First-principles data

Calculations on KAgBi2S4 in C2/m, no. 12 with DFT (r2SCAN) yield a calculated band gap of 1.2 eV. Calculations on RbAsH2 in Amm2, no. 38 with DFT (r2SCAN) yield a net magnetic moment of 0.0 μB/atom.